DFT results

With ωB97M-V//r2SCAN+rVV10, we obtain for the reaction O-Sb(OEt)2* + H → O-Sb(OEt)* + EtOH (ligand's removal by a hydrogen atom; following O-H* + Sb(OEt)3 → O-Sb(OEt)2* + EtOH; the grafted Sb is bonded to one O of the surface) on hydroxylated α-cristobalite SiO2(101) with 4.9 single silanols per nm² (slab model with a 1.63 nm² lateral cell) (remark: not checked against measurements) a pre-reaction adsorption energy, negative when bound of 0.04 eV, a reaction energy ΔE, separated reactants → separated products of -0.80 eV, a reaction energy for the lowest-energy site found, between separated reactants and separated products of -0.88 eV, an energy change from separated reactants to products still adsorbed on the surface of -1.61 eV and an E_des of the gaseous product of 0.81 eV.